Calculated properties

According to r2SCAN+rVV10, CsAgPbF6 [P312] has a calculated gap between filled and empty levels of 1.573 eV.